When As2Rb2Si [Ibam] is calculated with r2SCAN+rVV10, the mean Bader atomic volume of rubidium is 30.4 Å^3, the mean Bader atomic volume of silicon is 13.6 Å^3 and the mean Bader atomic volume of arsenic is 41.9 Å^3.
When AgGa4Zn3 [C2/m] is calculated with DFT (r2SCAN), the mean Bader atomic volume of silver is 17.9 Å^3, the mean Bader atomic volume of zinc is 14.4 Å^3 and the mean Bader atomic volume of gallium is 18.2 Å^3.
When C15H12F2O2 [P-1] is calculated with r2SCAN+rVV10, the mean Bader atomic volume of carbon is 10.1 Å^3, the mean Bader atomic volume of hydrogen is 6.3 Å^3, the mean Bader atomic volume of oxygen is 15.5 Å^3 and the mean Bader atomic volume of fluorine is 16.5 Å^3.
When GaPt6Zn8 [R-3] is calculated with DFT (r2SCAN), the mean Bader atomic volume of platinum is 21.0 Å^3, the mean Bader atomic volume of zinc is 12.9 Å^3 and the mean Bader atomic volume of gallium is 12.2 Å^3.
When PbHgNpBr6 [P-31c] is calculated with r2SCAN+rVV10, the mean Bader atomic volume of lead is 25.8 Å^3, the mean Bader atomic volume of mercury is 41.2 Å^3, the mean Bader atomic volume of neptunium is 19.9 Å^3 and the mean Bader atomic volume of bromine is 41.3 Å^3.
We ran r2SCAN+rVV10 on As2NSr4 [I4/mmm] and found that its mean Bader atomic volume of strontium is 20.1 Å^3, its mean Bader atomic volume of arsenic is 48.1 Å^3 and its mean Bader atomic volume of nitrogen is 18.0 Å^3.
We ran r2SCAN+rVV10 on CaAu2Br8 [I422] and found that its mean Bader atomic volume of calcium is 14.3 Å^3, its mean Bader atomic volume of gold is 21.4 Å^3 and its mean Bader atomic volume of bromine is 32.6 Å^3.
When Ac3As2Se [Immm] is calculated with r2SCAN+rVV10, the mean Bader atomic volume of actinium is 27.1 Å^3, the mean Bader atomic volume of arsenic is 38.3 Å^3 and the mean Bader atomic volume of selenium is 36.1 Å^3.